Simulation summary

Q: What does PBEsol+DMFT give for FeB (space group Cmcm) (+2.25% shear strain between [100] and [001])?
A: The maximum long-time d-shell magnetic moment in the paramagnetic phase is 0.980 μ_B, the largest instantaneous d-electron local moment is 1.925 μ_B and the mass enhancement m*/m is 2.742.

Q: What does PBEsol+DMFT give for CuFeSe2 (space group P-4m2) (on the lattice of MnFeSe2)?
A: The maximum long-time d-shell magnetic moment in the paramagnetic phase is 2.511 μ_B and the largest instantaneous d-electron local moment is 2.770 μ_B.